Computed values

PET-OMAD-S (machine-learned potential) predicts that ZrTa3Si4 [Pmm2, No. 25] has a wavenumber of the lowest-lying optical phonon at the Brillouin zone centre (negative if imaginary) of 22.49 cm-1.